DFT results

crystal & system & theory & remark & 5th peak energy in O K-XANES (of 5 peaks) [eV] \\
\hline
amorphous Ga-Zn-O with Ga:Zn = 1:5 & O atom (neighbours Zn at 1.92 Å (which has 4 O), Zn at 1.97 Å (4 O), Ga at 1.99 Å (5 O), Zn at 2.08 Å (4 O)), defect-free, quenched sample 1, 1 eV broadening, energy scale calibrated to ZnO's measured peak & r²SCAN with half a core hole & such values missed their lab check; a learned potential made the glass & 546.4 \\